Simulation summary

compound & space group & case & theory & remark & result \\
\hline
Hf2ZrTiO8 & Pm, no. 6 & neutral Ti antisite on the Hf site (site 2 of 2), cell size N_atoms = 24 & PBEsol & - & mean outward shift of the defect site's first shell of neighbours -0.042 Å; largest shift of a host atom 0.144 Å \\
defect chalcopyrite ZnAl2Se4 & - & neutral Al vacancy (site 1 of 2), cell size N_atoms = 35 & PBE & - & mean outward shift of the defect site's first shell of neighbours -0.437 Å; largest shift of a host atom 0.854 Å \\
Cs2Tl2Cl3F3 & R3m, no. 160 & neutral Tl vacancy (site 2 of 2), cell size N_atoms = 30 & PBE & - & mean outward shift of the defect site's first shell of neighbours 0.753 Å; largest shift of a host atom 0.877 Å \\
CaCl2-type GeO2 & - & neutral Ge vacancy, biaxial ε∥ = -1% on (100), 24 atoms/cell & PBEsol & - & mean outward shift of the defect site's first shell of neighbours 0.052 Å; largest shift of a host atom 0.074 Å \\
HfTi3N4 & R-3m & neutral Ti vacancy (site 1 of 2), 32-atom cell & r²SCAN & - & mean outward shift of the defect site's first shell of neighbours 0.082 Å; largest shift of a host atom 0.107 Å \\
Heusler LiPd2Ge & - & neutral Li antisite on the Pd site, cell size N_atoms = 32 & r²SCAN & - & mean outward shift of the defect site's first shell of neighbours 0.007 Å; largest shift of a host atom 0.042 Å \\
Ga3Al3PSb5 & P3m1 & neutral Ga vacancy (site 2 of 3), 36-atom cell & LDA & - & mean outward shift of the defect site's first shell of neighbours -0.405 Å; largest shift of a host atom 0.411 Å \\
In2Al2PAs3 & R3m & neutral P-on-Al antisite (next to 1 As and 3 P), 32-atom cell & PBEsol & - & mean outward shift of the defect site's first shell of neighbours 0.004 Å; largest shift of a host atom 0.177 Å \\
LaScIr4 & F-43m, no. 216 & neutral Sc vacancy, cell size N_atoms = 24 & PBEsol & - & mean outward shift of the defect site's first shell of neighbours 0.017 Å; largest shift of a host atom 0.308 Å \\
Al2TaNbN4O2 & P1, no. 1 & neutral Al vacancy (site 1 of 2), cell size N_atoms = 30 & PBE & - & mean outward shift of the defect site's first shell of neighbours 0.205 Å; largest shift of a host atom 0.316 Å \\
VMoB4 & Pmmm, no. 47 & neutral B vacancy (site 2 of 2), cell size N_atoms = 24 & PBEsol & - & mean outward shift of the defect site's first shell of neighbours -0.030 Å; largest shift of a host atom 0.045 Å \\
WIrO4 & Cmmm & neutral Ir-on-W antisite, 24-atom cell & PBEsol & - & mean outward shift of the defect site's first shell of neighbours 0.038 Å; largest shift of a host atom 0.089 Å \\
CdZnSeTe & Cm & neutral Zn-on-Cd antisite, under +2.25% of biaxial strain in the (11-20) plane (on the ordered crystal's own axes), 32-atom cell & PBE & - & mean outward shift of the defect site's first shell of neighbours -0.150 Å; largest shift of a host atom 0.150 Å \\
GaAl2PAs2 & P3m1, no. 156 & neutral Ga vacancy, cell size N_atoms = 24 & PBEsol & - & mean outward shift of the defect site's first shell of neighbours -0.191 Å; largest shift of a host atom 0.205 Å \\
GaAl5N4As2 & P3m1, no. 156 & neutral Al vacancy (site 4 of 5), cell size N_atoms = 36 & PBE & - & mean outward shift of the defect site's first shell of neighbours 0.417 Å; largest shift of a host atom 0.423 Å \\
CdHg2S3 & P3m1, no. 156 & neutral Hg vacancy (site 1 of 2), cell size N_atoms = 24 & PBEsol & - & mean outward shift of the defect site's first shell of neighbours -0.153 Å; largest shift of a host atom 0.172 Å \\
monoclinic WO3 & P2_1/c, no. 14 & neutral O vacancy (site 1 of 6), cell size N_atoms = 32 & PBEsol & doubtful: the result may have an error that comes from the set-up or the analysis & mean outward shift of the defect site's first shell of neighbours 0.306 Å \\
marcasite-type RuSb2 & - & neutral Ru antisite on the Sb site, cell size N_atoms = 24 & r²SCAN & - & mean outward shift of the defect site's first shell of neighbours -0.135 Å; largest shift of a host atom 0.223 Å \\
InGa2AlSb4 & Pmm2, no. 25 & neutral Al antisite on the In site, in-plane biaxial strain of -2.25%, (100)-oriented ({100} in the tetragonal setting), supercell size 32 atoms & PBEsol & - & mean outward shift of the defect site's first shell of neighbours -0.111 Å; largest shift of a host atom 0.116 Å \\
Hf4CN3 & Pm-3m, no. 221 & neutral Hf vacancy (next to 6 N), cell size N_atoms = 32 & r²SCAN & - & mean outward shift of the defect site's first shell of neighbours 0.092 Å; largest shift of a host atom 0.092 Å \\
Mg3Zn2O5 & C2/m, no. 12 & neutral O vacancy (next to 5 Mg and 1 Zn), cell size N_atoms = 30 & PBEsol & - & mean outward shift of the defect site's first shell of neighbours -0.019 Å; largest shift of a host atom 0.466 Å \\
SnGeSi4 & P21 & neutral Sn vacancy, 24-atom cell & r²SCAN & - & mean outward shift of the defect site's first shell of neighbours -0.070 Å; largest shift of a host atom 0.222 Å \\
Cd3SSe2 & P-3m1, no. 164 & neutral Se antisite on the S site, cell size N_atoms = 24 & PBEsol & - & mean outward shift of the defect site's first shell of neighbours 0.050 Å; largest shift of a host atom 0.050 Å \\
Mo6InAs & Pm-3 & neutral In vacancy, 32-atom cell & PBE & - & mean outward shift of the defect site's first shell of neighbours -0.119 Å; largest shift of a host atom 0.119 Å \\